Computed values

Crystal  Space group  System  Functional  Remark  Result
Al5P2As3  I-4m2  -1% uniaxial strain along [100]  DFT-HSE06  -  calculated smallest direct gap 2.240 eV
TiBrCl  Imma, #74  -  DFT-PBE  -  formation energy -1.0 eV/atom
SnVGe2  P-4m2, #115  -  MACE-MPA-0 (machine-learned potential)  -  formation energy 0.5 eV/atom
LiBe2SiGe  P4/nmm, #129  under biaxial strain of -1% in the (001) plane  DFT (LDA)  doubtful  density of states within about 0.2 eV of the Fermi level 0.194 states/eV per atom
HfZrTi2O8  Pmmm  -  MACE-MPA-0 (machine-learned potential)  -  formation energy -3.3 eV/atom
TaWS4  P-3m1, #164  -  PBE+D3(BJ)  -  density 7.535 g/cm³; mean distance to the nearest neighbour 2.436 Å; lattice constant a 3.227 Å; lattice constant c 24.09 Å; mean distance from the Ta site to its 6 nearest neighbours 2.450 Å
InAlO3  R3, #146  -  SevenNet-l3i5 (machine-learned potential)  -  elastic constant C44 58.14 GPa; Poisson's ratio (Hill average) 0.275; longitudinal speed of sound in a polycrystal 6.814 km/s; transverse speed of sound in a polycrystal 3.794 km/s; elastic Debye temperature 562.6 K
Ga2InC2  I4/mmm, #139  -  MACE-MPA-0 (machine-learned potential)  -  bulk modulus 115 GPa